Within HISS, a B-on-Si substitution next to a C-on-Si substitution (B_Si–C_Si) in β-silicon nitride (overall spin moment 1 μB when the defect charge is 0, 0 μB when it is -1, metastable arrangement when it is 0) (remark: the pair isn't bound at some charges; such values missed their lab check) is found to have a lattice relaxation energy in charge state 0, starting from the relaxed structure of charge state -1 of 0.91 eV, a HR factor, q = 0, starting at the q = -1 geometry of 12, an effective phonon energy at charge 0, 0/-1 configuration coordinate of 66 meV, a lattice relaxation energy in charge state -1, starting from the relaxed structure of charge state 0 of 1.08 eV, a HR factor, q = -1, starting at the q = 0 geometry of 13 and an effective phonon energy at charge -1, 0/-1 configuration coordinate of 77 meV.
Within DD-r²SCAN, Pt in an interstitial position (Ptᵢ) in alpha-alumina in R-3c, no. 167 (overall spin moment 1 μB when the defect charge is -1, 0 μB when it is -2, metastable arrangement when it is -2) (remark: one charge is never the lowest (negative U); such values missed their lab check) is found to have a lattice relaxation energy in charge state -1, starting from the relaxed structure of charge state -2 of 1.57 eV, a HR factor, q = -1, starting at the q = -2 geometry of 48, an effective phonon energy at charge -1, -1/-2 configuration coordinate of 26 meV, a lattice relaxation energy in charge state -2, starting from the relaxed structure of charge state -1 of 1.81 eV, a HR factor, q = -2, starting at the q = -1 geometry of 36 and an effective phonon energy at charge -2, -1/-2 configuration coordinate of 44 meV.
Within DD-r²SCAN, a Nb-on-Hf substitution next to H in an interstitial position (Nb_Hf–Hᵢ) in m-hafnium oxide (total magnetization (μB): 0 for q = 0, 1 for q = -1) (remark: such values missed their lab check) is found to have a lattice relaxation energy in charge state 0, starting from the relaxed structure of charge state -1 of 0.95 eV, a HR factor, q = 0, starting at the q = -1 geometry of 18, an effective phonon energy at charge 0, 0/-1 configuration coordinate of 46 meV, a lattice relaxation energy in charge state -1, starting from the relaxed structure of charge state 0 of 0.95 eV, a HR factor, q = -1, starting at the q = 0 geometry of 18 and an effective phonon energy at charge -1, 0/-1 configuration coordinate of 44 meV.
Within DD-r²SCAN, a vanadium-on-Si substitution next to a Si vacancy defect in 4H-silicon carbide (h and k Si sites, moment 0 μB for q = +1 and 1 μB for q = 0, metastable structure for q = +1) (remark: the same atoms are lower as another defect; the spin is unsure; may be a broken-symmetry spin state; such values missed their lab check) is found to have a lattice relaxation energy in charge state +1, starting from the relaxed structure of charge state 0 of 0.34 eV, a HR factor, q = +1, starting at the q = 0 geometry of 4.8, an effective phonon energy at charge +1, +1/0 configuration coordinate of 62 meV, a lattice relaxation energy in charge state 0, starting from the relaxed structure of charge state +1 of 0.36 eV, a HR factor, q = 0, starting at the q = +1 geometry of 4.8 and an effective phonon energy at charge 0, +1/0 configuration coordinate of 66 meV.
Au at a substitutional site next to B at a substitutional site (Au_Si–B_Si) in diamond cubic silicon in Fd-3m, no. 227 (total magnetization (μB): 1 for q = +1, 2 for q = 0) was studied in HISS (remark: the spin is unsure; such values missed their lab check), where its lattice relaxation energy in charge state +1, starting from the relaxed structure of charge state 0 equals 0.11 eV, its HR factor, q = +1, starting at the q = 0 geometry equals 5.1, its effective phonon energy at charge +1, +1/0 configuration coordinate equals 21 meV, its lattice relaxation energy in charge state 0, starting from the relaxed structure of charge state +1 equals 0.11 eV, its HR factor, q = 0, starting at the q = +1 geometry equals 5.1 and its effective phonon energy at charge 0, +1/0 configuration coordinate equals 21 meV.
A Hf-on-Si substitution next to F in an interstitial position (Hf_Si–Fᵢ) in quartz (silica) in P3₂21, no. 154 (overall spin moment 1 μB when the defect charge is 0, 0 μB when it is -1, metastable arrangement when it is -1) was studied in DD-r²SCAN (remark: such values missed their lab check), where its lattice relaxation energy in charge state 0, starting from the relaxed structure of charge state -1 equals 1.81 eV, its HR factor, q = 0, starting at the q = -1 geometry equals 48, its effective phonon energy at charge 0, 0/-1 configuration coordinate equals 33 meV, its lattice relaxation energy in charge state -1, starting from the relaxed structure of charge state 0 equals 2.12 eV, its HR factor, q = -1, starting at the q = 0 geometry equals 55 and its effective phonon energy at charge -1, 0/-1 configuration coordinate equals 34 meV.
Within r2SCAN, a Cu-on-Ga substitution next to H in an interstitial position (Cu_Ga–Hᵢ) in ZB gallium arsenide (total magnetization (μB): 1 for q = 0, 0 for q = -1) (remark: depends on the cell's size; such values missed their lab check) is found to have a lattice relaxation energy in charge state 0, starting from the relaxed structure of charge state -1 of 0.05 eV, a HR factor, q = 0, starting at the q = -1 geometry of 3.2, an effective phonon energy at charge 0, 0/-1 configuration coordinate of 13 meV, a lattice relaxation energy in charge state -1, starting from the relaxed structure of charge state 0 of 0.06 eV, a HR factor, q = -1, starting at the q = 0 geometry of 3.5 and an effective phonon energy at charge -1, 0/-1 configuration coordinate of 14 meV.
Within DD-r²SCAN, As on O's site in monoclinic ZrO2 in P21/c (on the O site with 3 Zr neighbours at a mean 2.09 Å, net spin 0 μB at charge +3 and 1 μB at charge +2, in a metastable form at charge +3) (remark: it has rearranged away from the named sites; one charge is never the lowest (negative U); such values missed their lab check) is found to have a lattice relaxation energy in charge state +3, starting from the relaxed structure of charge state +2 of 1.69 eV, a HR factor, q = +3, starting at the q = +2 geometry of 34, an effective phonon energy at charge +3, +3/+2 configuration coordinate of 47 meV, a lattice relaxation energy in charge state +2, starting from the relaxed structure of charge state +3 of 1.47 eV, a HR factor, q = +2, starting at the q = +3 geometry of 53 and an effective phonon energy at charge +2, +3/+2 configuration coordinate of 24 meV.